Simulation summary

Within rVV10, HfPd2Se6 (space group C2/m) is found to have a formation energy of -0.54 eV/atom. Within vdW-DF2, AuSnCo$_{6}$In$_{4}$ (space group P3m1) (remark: doubtful: it includes the strain energy of another functional's geometry) is found to have a formation energy of 0.33 eV/atom. PdCo$_{2}$PtGe$_{2}$ (space group Amm2) was studied in PBEsol, where its formation energy equals -0.16 eV/atom. K$_{2}$NaUF$_{6}$ (space group Fm$\bar{3}$m) was studied in SOGGA (remark: doubtful: it includes the strain energy of another functional's geometry), where its formation energy equals -2.82 eV/atom. Rb$_{4}$BeAsP (space group R3m) was studied in PET-OMAD-S (machine-learned potential), where its formation energy equals -0.34 eV/atom. UCoGa$_{5}$ (space group P4/mmm) was studied in HSE06, where its formation energy equals -0.28 eV/atom. Within HSE06, ordered Sn$_{0.25}$Ge$_{0.125}$Si$_{0.625}$ (space group Ima2) is found to have a formation energy of 0.13 eV/atom. Lu$_{6}$PdIn$_{2}$ (space group P$\bar{6}$2m) was studied in r2SCAN, where its formation energy equals -0.49 eV/atom.